Calculated properties

Within PET-OMat-S (machine-learned potential), MoFeCuMg in #99 is found to have a shear modulus (Hill average) of 50.35 GPa, a Young's modulus (Hill average) of 132.7 GPa, an elastic constant C11 of 216.3 GPa, an elastic constant C12 of 49.80 GPa, an elastic constant C13 of 96.54 GPa and an elastic constant C33 of 174.2 GPa.

SbAsF6 in #6 was studied in PET-MAD-S 1.6+D3(BJ) (machine-learned potential) (remark: doubtful: it relaxed to a cell whose proportions differ from the given one's by over 8%), where its shear modulus (Hill average) equals 6.91 GPa, its Young's modulus (Hill average) equals 18.41 GPa and its Poisson's ratio (Hill average) equals 0.332.

YScB4N6 in #8 was studied in PET-OMAD-S (machine-learned potential), where its shear modulus (Hill average) equals 103.6 GPa, its Young's modulus (Hill average) equals 266.4 GPa, its Poisson's ratio (Hill average) equals 0.286, its longitudinal speed of sound in a polycrystal equals 8.794 km/s, its transverse speed of sound in a polycrystal equals 4.816 km/s and its elastic Debye temperature equals 796.4 K.

Within PET-MAD-S 1.6 (machine-learned potential), Na2CoAlO4 in #12 is found to have a shear modulus (Hill average) of 102.2 GPa, a Young's modulus (Hill average) of 246.5 GPa, a Poisson's ratio (Hill average) of 0.206, a longitudinal speed of sound in a polycrystal of 7.946 km/s, a transverse speed of sound in a polycrystal of 4.836 km/s and an elastic Debye temperature of 756.3 K.

Within PET-OMat-S (machine-learned potential), HfTa2N3 in #164 is found to have a shear modulus (Hill average) of 79.61 GPa, a Young's modulus (Hill average) of 218.7 GPa, an elastic constant C11 of 394.3 GPa, an elastic constant C12 of 209.2 GPa, an elastic constant C13 of 261.8 GPa and an elastic constant C33 of 333.6 GPa.

Within SevenNet-l3i5+D3(BJ) (machine-learned potential), TiSnSSe3 in #156 is found to have a shear modulus (Hill average) of 17.68 GPa, a Young's modulus (Hill average) of 45.70 GPa, an elastic constant C11 of 105.9 GPa, an elastic constant C12 of 39.30 GPa, an elastic constant C13 of 19.52 GPa and an elastic constant C33 of 31.06 GPa.

TaWC2 in P4/mmm was studied in PET-OMat-S (machine-learned potential), where its shear modulus (Hill average) equals 166.6 GPa, its Young's modulus (Hill average) equals 429.6 GPa, its elastic constant C11 equals 548.0 GPa, its elastic constant C12 equals 289.7 GPa, its elastic constant C13 equals 173.0 GPa and its elastic constant C33 equals 692.3 GPa.

InB6P2Sb5 in #160 was studied in MACE-MPA-0 (machine-learned potential), where its shear modulus (Hill average) equals 15.02 GPa, its Young's modulus (Hill average) equals 40.95 GPa, its elastic constant C11 equals 131.6 GPa, its elastic constant C12 equals 57.86 GPa, its elastic constant C13 equals 25.70 GPa and its elastic constant C33 equals 46.16 GPa.